Simulation summary

| Compound | Case | Functional | Remark | Shortest nonbonded distance from adsorbate Mo to surface Cl [Å] | Largest change in Mo-F bond length on adsorption [Å] |
|---|---|---|---|---|---|
| Ge(100)-(2×1) with one Cl on each dimer atom and adsorbed MoF6 | coverage 0.78 per nm², intact | r2SCAN+rVV10 | the gap nearly closes, so it's sensitive to the cell and method | 3.97 | 0.012 |